Computed values

Formula	Symmetry	Theory	Result
Cu₃NiSr₂Si₂	P3m1, no. 156	DFT (r2SCAN)	plasma frequency 4.41 eV; rms Fermi velocity 5.90 ×10⁵ m/s; resistivity times mean free path 17.5 ×10⁻¹⁶ Ω m²; lowest plasma frequency 1.99 eV; highest plasma frequency 5.22 eV; resistivity times mean free path along best axis 13.0 ×10⁻¹⁶ Ω m²
RbTe₂O₆	Fd3̄m, no. 227	DFT (r2SCAN)	elastic constant (C11) 204 GPa; elastic constant (C12) 72.1 GPa; elastic constant (C44) 55.6 GPa